First-principles data

When Cu2 In1 La1 O4 (space group P-3m1) is calculated with HSE06, the formation energy is -1.72 eV per atom.
We ran PET-OMat-S+D3(BJ) (machine-learned potential) on a two-dimensional (2D) nanosheet of ordered WS<sub>1.5</sub>Te<sub>0.5</sub> (space group P2/m) (1 layer thick) and found that its formation energy is -0.62 eV per atom.